Calculated properties

1. gas-phase reaction Ti(MeCp)Br3 → Ti(MeCp)Br2 + Br: ωB97M-V//PBE0-D3(BJ) (remark: unsure, as CCSD(T) disagrees) BDE at 298 K 256.6 kJ mol⁻¹, G(products) − G(reactants) at 298 K and 1 bar 211 kJ mol⁻¹, G(products) − G(reactants) at 500 K and 1 bar 181 kJ mol⁻¹, G(products) − G(reactants) at 700 K and 1 bar 150 kJ mol⁻¹
2. gas-phase reaction Mg(NHtBu)2 → Mg(NHtBu) + NHtBu: ωB97M(2)//PBE0-D3(BJ) (remark: not checked against measurements) BDE at 298 K 320.0 kJ mol⁻¹
3. gas-phase reaction BMe3(NH2Me) → BMe3 + MeNH2: CCSD(T)//PBE0-D3(BJ) BDE at 298 K 79.7 kJ mol⁻¹
4. gas-phase reaction LaCp2(NiPr2) → LaCp2 + NiPr2: PBE0-D3(BJ) (remark: not checked against measurements) BDE at 298 K 333.8 kJ mol⁻¹, molar reaction entropy Δ_rS_m at 298 K and 1 bar 190 J/(mol K)